Simulation summary

r2SCAN+rVV10 predicts that Au5Sb4 (I4/m) has a reflectance at a wavelength of 450 nm of 65 %, a reflectance at a wavelength of 550 nm of 70 %, a reflectance at a wavelength of 633 nm of 72 % and a reflectance at a wavelength of 650 nm of 72 %.